First-principles data

Li4TaVO6 (C2) was studied in r²SCAN+U, where its mean Li Bader volume equals 3.0 Å³, its mean Ta Bader volume equals 8.8 Å³, its mean V Bader volume equals 7.7 Å³ and its mean O Bader volume equals 13.6 Å³.

TlGdW2O8 (P-3m1) was studied in r²SCAN shifted to the HSE06 gap, where its n⊥c (λ = 589 nm) equals 1.85 and its index of refraction for c-polarized light (589 nm) equals 1.90.

Within DFT-r2SCAN, CaRhGa4 (Pmma) is found to have a mean imaginary part of the interband dielectric function from 800 to 2500 nm of 21.

Na3La2PaS6 (C2/m) was studied in DFT-r2SCAN, where its Pa spin moment magnitude (with SOC) equals 0.96 μB.

Within DFT-r2SCAN, SrCuRuO5 (C2/c) is found to have a net magnetic moment μ of 0.12 μB/atom.

Within DFT-r2SCAN, VPtAl2 (P4/mmm) is found to have an electronic density of states N(EF) with SO coupling of 0.41 per eV per atom and an E_coh with spin-orbit coupling of 4.96 eV/atom.

Within DFT-r2SCAN, Y3Rh7As4 (C2/m) is found to have a mean imaginary part of the interband dielectric function from 800 to 2500 nm of 31.

La3Mg2Al (P-3m1) was studied in DFT-r2SCAN, where its 5d orbital population per La atom (occupied states) equals 2.6, its occupied La 5d band centre relative to EF equals -1.24 eV, its 4f orbital population per La atom (occupied states) equals 0.1, its occupied La 4f band centre relative to EF equals -0.73 eV, its 3p orbital population per Al atom (occupied states) equals 2.2 and its occupied Al 3p band centre relative to EF equals -1.30 eV.

CaBi2FeO6 (R3) was studied in r²SCAN+U, where its 6s orbital population per Bi atom (occupied states) equals 1.6, its occupied Bi 6s band center relative to the valence band maximum equals -8.81 eV, its 6p orbital population per Bi atom (occupied states) equals 1.3, its occupied Bi 6p band center relative to the valence band maximum equals -4.15 eV, its 3d orbital population per Fe atom (occupied states) equals 5.6 and its occupied Fe 3d band center relative to the valence band maximum equals -6.05 eV.

Na3Au2Sn4 (C2/m) was studied in DFT-r2SCAN, where its plasma frequency ωp equals 3.15 eV, its Fermi-surface rms average of vF equals 6.87 ×10⁵ m/s, its resistivity–mean free path product (ρλ) equals 36.2 ×10⁻¹⁶ Ω m², its lowest Drude plasma frequency equals 1.99 eV, its largest principal value of ωp equals 4.03 eV and its ρλ along the most favorable axis equals 21.9 ×10⁻¹⁶ Ω m².

Within r²SCAN+rVV10, C5H6N6S4 (P-1) is found to have a formation energy from the elements of 0.07 eV/atom.

BaAg5Sn2 (Immm) was studied in DFT-r2SCAN, where its mean Ba Bader volume equals 28.1 Å³, its mean Ag Bader volume equals 22.4 Å³ and its mean Sn Bader volume equals 25.6 Å³.

Within DFT-r2SCAN, Ti4NbC3N2 (R-3m) is found to have a mean imaginary part of the interband dielectric function from 800 to 2500 nm of 23.

SbAs3 (R3m) was studied in r²SCAN+rVV10, where its resistivity–mean free path product along the worst axis equals 75.2 ×10⁻¹⁶ Ω m².

BaPdPtZn (R3m) was studied in DFT-r2SCAN, where its calculated VBM–CBM gap equals 0.00 eV.

Within DFT-r2SCAN, ScRuRhIn (F-43m) is found to have an orbital-resolved DOS at EF for Sc 3d (eV⁻¹ per Sc atom) of 0.43, an orbital-resolved DOS at EF for Ru 4d (eV⁻¹ per Ru atom) of 0.92, an orbital-resolved DOS at EF for Rh 4d (eV⁻¹ per Rh atom) of 0.39, an orbital-resolved DOS at EF for In 5s (eV⁻¹ per In atom) of 0.10 and an orbital-resolved DOS at EF for In 5p (eV⁻¹ per In atom) of 0.45.